Calculated properties

When the point defect Ag_Sr in tetragonal strontium molybdate(VI) (1 out of 4) is calculated with N12, the energy of substitution is 8.39 eV.
When the point defect Va_Sr (q = 0) in O6 Os1 Sr2 [P-3] (periodic cell with 27 atoms) is calculated with B1WC, the calculated maximum bandgap in the neighbourhood of the Fermi energy is 2.069 eV and the calculated HOMO-LUMO energy gap ΔEHL is 2.069 eV.
When Mn4SnSb3 [P-6m2] is calculated with r2SCAN, the DOS within ~0.4 eV of EF is 0.406 states/eV per atom, the spin polarization P close to the Fermi level is 10.75 % and the maximum spin magnetic moment on a single atom is 3.947 μ_B.
We ran PBEsol on the point defect Al_Si (5-fold site) in Co1 Gd1 Si3 [I4mm] (1 out of 15) and found that its energy of substitution is 0.59 eV.
When Cu2 Ni1 Sn4(001) [C2/m] (10.3 Å thick film) is calculated with BEEF-vdW, the E_vac − EF is 4.45 eV.
When Ag1 Pd1 Zn2 [Fm-3m] is calculated with MACE-MPA-0 (machine-learned potential), the formation energy is -0.30 eV atom⁻¹.
We ran HSE06 on Bi1 C1 Y3(100) [P4/mbm] (10.3 Å thick film) and found that its calculated energy gap is 0.00 eV.
When the (100) surface of RhGa3 [P42/mnm] (9.7 Å film) is calculated with r2SCAN, the E_vac − EF is 4.50 eV.
We ran r2SCAN on a neutral Ge vacancy in Sc4GeAsTe2 [P2/m] (32-atom cell) and found that its mean outward NN displacement Δr around the defect is 0.096 angstrom and its largest displacement of a host atom is 0.111 angstrom.
When Co5 Ni1(10-10) [P-62m] (7.4 Å thick film) is calculated with PBEsol, the magnetic moment is 1.56 Bohr magnetons per atom.
When CaYAgS3 [P21/m] is calculated with HSE06, the calculated energy gap is 1.96 eV.
We ran HISS on the point defect Cl_S in a sheet of strontium dithionate (Cl doping level: 7.14%) and found that its calculated maximum bandgap in the neighbourhood of the Fermi energy is 3.451 eV, its calculated HOMO-LUMO energy gap ΔEHL is 3.451 eV, its M_tot per cell is 1 μ_B and its maximum spin magnetic moment on a single atom is 0.146 μ_B.
When Ge3 Mg1 Rh4 Sr2 [C222] is calculated with PBEsol+DMFT, the maximum long-time d-shell magnetic moment in the paramagnetic phase is 0.040 μ_B and the largest instantaneous d-electron local moment is 1.159 μ_B.
When a two-dimensional crystal of copper trifluoride is calculated with r2SCAN+D4, the EA is 8.40 eV.
We ran rev-vdW-DF2 on a neutral Se vacancy (site 3 of 3) in TaPtSSe3 [P3m1] (24-atom cell) and found that its DOS within ~0.4 eV of EF is 0.413 states/eV per atom.
We ran optB86b-vdW on Ga4 In1 La2 Pt3 [C222] and found that its DOS within ~0.4 eV of EF is 0.572 states/eV per atom.
When Si1 Ta3 V2 [Cmmm] is calculated with PBEsol, the formation energy is -0.17 eV atom⁻¹.
When ordered In0.6Al0.4P0.6Sb0.4(11-20) [R3m] (8.4 Å thick film) is calculated with PBEsol, the calculated minimum direct band gap is 1.255 eV.
We ran PBEsol on the point defect Y_Sc in C15 ScAl2 (1 out of 8) and found that its energy of substitution is -0.10 eV.
When the point defect O_N (next to 2 Hf and 4 Zr) in Hf2 N3 Zr2 [P-1] (1 out of 12) is calculated with HISS, the DOS within ~0.4 eV of EF is 0.307 states/eV per atom.
We ran PBEsol on the point defect P_Te in Cd2 Hg1 Se1 Te2 [C2] (1 out of 8) and found that its energy of substitution is 1.15 eV.
When a neutral Ta-on-Ni antisite in TaRhNi4 [F-43m] (24-atom cell, from the pure elements) is calculated with r2SCAN, the energy of formation is 0.29 eV.
We ran LDA on a film with its surfaces parallel to the (001) planes of Al2 Ni1 Ti1 (roughly 12 angstroms thick, using the ordered phase's crystallographic axes, outermost aluminum atoms replaced by silver) and found that its E_vac − EF is 4.56 eV.
When Cl substituting for S (next to 4 Cd) in MgCd4S2Se3 [Cm] (1 in 6) is calculated with PET-OMAD-S+D3(BJ) (machine-learned potential), the energy of substitution is 0.31 eV.